K₂NiH₄ (I4/mmm) was studied in PET-OMat-S (machine-learned potential), where its elastic tensor component C44 equals 4.62 GPa, its ν_VRH equals 0.296, its polycrystalline longitudinal elastic wave velocity vl equals 3.591 km/s, its polycrystalline transverse sound velocity equals 1.933 km/s and its Debye temperature from elastic constants equals 247.4 K.
ZrCu₂Pb (P6₃/mmc) was studied in MACE-MPA-0 (machine-learned potential), where its elastic tensor component C44 equals 37.77 GPa and its ν_VRH equals 0.413.
Nb4CrCuB4 (P4/m) was studied in MACE-MPA-0 (machine-learned potential), where its elastic tensor component C44 equals 186.2 GPa, its ν_VRH equals 0.284, its polycrystalline longitudinal elastic wave velocity vl equals 7.720 km/s, its polycrystalline transverse sound velocity equals 4.240 km/s and its Debye temperature from elastic constants equals 623.7 K.
Within SevenNet-l3i5 (machine-learned potential), RhPdBi (P4/nmm) (remark: doubtful: the cell is unstable against strain in DFT) is found to have an elastic tensor component C44 of 13.98 GPa, a ν_VRH of 0.414, a polycrystalline longitudinal elastic wave velocity vl of 3.535 km/s, a polycrystalline transverse sound velocity of 1.355 km/s and a Debye temperature from elastic constants of 170.6 K.
Within PET-MAD-S 1.6 (machine-learned potential), SrMgCu₂As₂ (P3̄m1) is found to have an elastic tensor component C44 of 26.48 GPa, a ν_VRH of 0.282, a polycrystalline longitudinal elastic wave velocity vl of 4.217 km/s, a polycrystalline transverse sound velocity of 2.323 km/s and a Debye temperature from elastic constants of 288.4 K.
Within SevenNet-l3i5 (machine-learned potential), Cu₆BiSn (P6̄m2) is found to have an elastic tensor component C44 of 28.79 GPa and a ν_VRH of 0.439.
full-Heusler TiRu₂Al was studied in DFT (r2SCAN), where its elastic tensor component C44 equals 98.98 GPa, its ν_VRH equals 0.306, its polycrystalline longitudinal elastic wave velocity vl equals 6.592 km/s, its polycrystalline transverse sound velocity equals 3.487 km/s and its Debye temperature from elastic constants equals 483.1 K.
Within SevenNet-l3i5 (machine-learned potential), Cd₄ZnSeTe₄ (R3m) is found to have an elastic tensor component C44 of 11.50 GPa, a ν_VRH of 0.338, a polycrystalline longitudinal elastic wave velocity vl of 3.160 km/s, a polycrystalline transverse sound velocity of 1.565 km/s and a Debye temperature from elastic constants of 161.9 K.